DFT results

HSE06@PBE predicts that an AlGa5N6(10-10) slab [P31m] (9.5-Å-thick slab) has a theoretical smallest direct gap of 3.272 eV.